Calculated properties

Within r2SCAN meta-GGA, Co2Sn2Ge (space group P-6m2) is found to have a density of 7.98 g/cm³, an energy above competing phases of 179 meV/atom, a cohesive energy of 3.83 eV/atom and a states at Fermi level of 0.54 per eV per atom.
Within r2SCAN meta-GGA, tetragonal Sc₅Pd₂Bi (space group No. 140) is found to have a density of 6.23 g/cm³, an energy above competing phases of 35 meV/atom, a cohesive energy of 4.51 eV/atom and a states at Fermi level of 0.66 per eV per atom.